Calculated properties

1. KAg2AsO4 (I222, No. 23): MACE-MPA-0 (machine-learned potential) isotropic shear modulus μ (Hill approximation) 17.87 GPa, Young's modulus E in the Hill approximation 47.60 GPa, ν (Hill average) 0.332, longitudinal wave speed cL in a polycrystal 3.784 km s⁻¹, transverse acoustic velocity vT in polycrystalline form 1.898 km s⁻¹, Debye temperature (elastic) 249.1 K